Simulation summary

Sr3NBi [No. 194], (11-20) slab, t_film = 7.2 Å; HISS+SOC (remark: doubtful: it includes the strain energy of another functional's geometry); surface energy: 0.7 J/m²